formula; symmetry; theory; result
TlPdTc₂O₈; P1̄; DFT (r2SCAN); "electron mass (along b) 0.58 m_e; electron mass (at 16° from the normal to the ab plane) 4.5 m_e; electron mass (at 23° from a) 45 m_e"
β-Mg₂P₂O₇; C2/m; DFT (r2SCAN); "electron mass (along a) 0.46 m_e; electron mass (along b) 0.47 m_e; electron mass (normal to the ab plane) 0.51 m_e"